Crystal, Case, Method, Remark, Result
(210) surface of centrosymmetric antipolar orthorhombic HfO2 (Pbca), "long axis a, with water at a chemical potential of -1.0 eV from a free molecule's energy at 0 K, lowest termination found", r2SCAN+rVV10, this method missed its lab check, surface energy γ 1.03 J m-2
"indium zinc oxide (amorphous, 1 In per 3 Zn)", "O atom (bonded to 3 In and 1 Zn; 3.12 Å from the defect) at an O vacancy (charge 0; the missing O was bonded to 2 In and 2 Zn; nearest metals In at 1.5 Å, In at 2.0 Å, Zn at 2.5 Å, Zn at 2.9 Å and Zn at 3.0 Å)", LAK on r2SCAN geometries, such values missed their lab check; a learned potential made the glass; includes a lasting rearrangement of the glass, ¹⁷O NMR quadrupolar coupling parameter C_Q 2.25 MHz
gas-phase dissociation AsCl2(hmds)⁻ → AsCl2⁻ + hmds, hmds: bis(trimethylsilyl)amido, ωB97M-V//ωB97X-D3(BJ), not checked against measurements; a ground state's spin is unsure, fragmentation energy at 0 K 3.10 eV
the gas-phase protolysis HfI4 + HN(CH3)2 → Hf(N(CH3)2)I3 + HI, -, CCSD(T)//ωB97X-D3(BJ), the same calculation in ωB97M-V missed its lab check on transition metals' reaction enthalpies, molar reaction enthalpy ΔrH at T = 298 K 38.4 kJ mol⁻¹
bare GaN(10-10), "ordered monolayer of the carboxylic acid C12H24O3 (R-COOH → RCOO* + H*, R = 11-hydroxyundecyl, H* on a surface anion), 2.43 molecules per nm², 2 per cell", rev-vdW-DF2, this kind of calculation missed its lab check; such tilts were far too large, mean polar angle of the tail axes w.r.t. the surface normal 66.5 degrees
(CH3)3CNH2* on Rh(111) at an EtCp precoverage of 1.9 nm⁻², lateral cell area: 1.57 nm², rev-vdW-DF2, this method missed its lab check on clean surfaces, adsorption energy E_ads (negative = bound) -1.16 eV
amorphous In-Zn oxide (In:Zn = 2:1), "Zn atom (bonded to 4 O at 1.93 to 2.09 Å), defect-free, quenched sample 8", LAK on r2SCAN geometries, such values missed their lab check; a learned potential made the glass, ⁶⁷Zn quadrupolar coupling constant C_Q 36.4 MHz
"(0001) face of hexagonal-phase La2O3 after hydroxylation, with OH at an areal density of 10.0 nm⁻²", "surface O atom (bonded to H and 2 La, and to Ta of the adsorbate; 0.1 Å above the adsorbate-free surface's top heavy atom) beside the adsorbed product of the step O-Ta(NtBu)(NEt2)2* + H2O → O-Ta(NtBu)(NEt2)(OH)* + HNEt2 (earlier: Ta(NtBu)(NEt2)3 binds at O-H and loses NEt2 as HNEt2), at a coverage of 0.83/nm²", HSE06 ΔSCF on r2SCAN+rVV10 geometries, "its lab check passed, but had no case like this; one of several forms of this termination; the surface is metastable, as it has a lower form; the substrate's O line converged slowly; the product may have lower forms; a little less sure, as it converged slowly", O 1s binding energy shift relative to the substrate peak 2.73 eV